Computed values

gas-phase dissociation Mo(CO)3(PMe3) → Mo(CO)2(PMe3) + CO
functional: PBE0-D3(BJ)//ωB97X-D3(BJ)
remark: not checked against measurements
dissociation energy at 0 K: 2.04 eV

gas-phase dissociation tBuOH → tBu + OH, parent molecule: tert-butanol
functional: r2SCAN-D4//ωB97X-D3(BJ)
remark: not checked against measurements
dissociation energy at 0 K: 3.72 eV

gas-phase dissociation Me2O → OCH3 + CH3, parent molecule: dimethyl ether
functional: CCSD(T)//ωB97X-D3(BJ)
remark: not checked against measurements
dissociation energy at 0 K: 3.53 eV

gas-phase dissociation AlCl2(SMe) → AlCl2 + SMe
functional: CCSD(T)//ωB97X-D3(BJ)
remark: not checked against measurements
dissociation energy at 0 K: 3.82 eV

gas-phase bond fission of SbOBr yielding SbBr + O
functional: ωB97M-V//ωB97X-D3(BJ)
remark: not checked against measurements
dissociation energy at 0 K: 4.28 eV

gas-phase dissociation Cr(acac)2 → Cr(acac) + acac, acac: acetylacetonato
functional: PBE0-D3(BJ)//ωB97X-D3(BJ)
remark: not checked against measurements
dissociation energy at 0 K: 5.32 eV

gas-phase bond fission of AlH2F yielding AlHF + H
functional: ωB97M-V//ωB97X-D3(BJ)
remark: not checked against measurements
dissociation energy at 0 K: 3.63 eV

gas-phase dissociation InMe2(OSiH3) → InMe2 + SiH3O
functional: ωB97M-V//ωB97X-D3(BJ)
remark: not checked against measurements
dissociation energy at 0 K: 4.28 eV

gas-phase dissociation GaH3(NHMe2) → GaH2(NHMe2) + H
functional: ωB97M-V//ωB97X-D3(BJ)
remark: not checked against measurements
dissociation energy at 0 K: 3.56 eV

reaction Sn(OH)4(g) → Sn(OH)3(g) + OH(g)
functional: CCSD(T)//ωB97X-D3(BJ)
remark: not checked against measurements
dissociation energy at 0 K: 3.89 eV

gas-phase bond fission of SnH2Br yielding SnHBr + H
functional: PBE0-D3(BJ)//ωB97X-D3(BJ)
remark: not checked against measurements
dissociation energy at 0 K: 1.58 eV

the gas-phase dissociation WCp(CO) → W(CO) + Cp
functional: PBE0-D3(BJ)//ωB97X-D3(BJ)
remark: not checked against measurements; a ground state's spin is unsure
dissociation energy at 0 K: 4.53 eV